hcp Ru asymmetric 86° GB (8 -9 1 5)/(4 -3 -1 -15) with interstitial O, site no. 120 of 143 in order of increasing energy from a machine-learning potential, 0.97 solutes per nm² / RPBE (remark: not checked against measurements; the solute changed the boundary's structure) / segregation energy relative to the most stable bulk Ru site (negative = bound) -0.55 eV